- tetragonal La-Ir-Cu-Ga compound La2Ir4CuGa3 (space group P-4m2), neutral Ga-on-Ir antisite (site 1 of 3), 30-atom supercell, referenced to the pure elements: DFT-PBEsol formation energy 0.51 eV